With DFT (r2SCAN), we obtain for tetragonal PdPtCu₂ (P4/mmm) a mean Bader basin volume (Pd) of 15.4 Å³, a mean Bader basin volume (Pt) of 17.1 Å³ and a mean Bader basin volume (Cu) of 10.3 Å³.
Calculations on tetragonal germanium oxide (GeO₂) (I4̄m2) with DFT (r2SCAN) yield a distance to the next valence band of 0.01 eV.